Crystal & Space group & Functional & Cell volume per atom [A^3/atom] \\
\hline
chromium nickel arsenide (CrNiAs$_2$) & P$\bar{3}$m1 & r2SCAN & 15.4 \\
nickel platinum phosphide (NiPtP$_4$) & P2$_1$/c & r2SCAN+rVV10 & 14.5 \\
lanthanum gallium nitride (LaGaN$_2$) & P3$_1$21 & HSEsol & 14.8 \\
NiGe$_2$SiO$_7$ & P1 & r2SCANh & 10.4 \\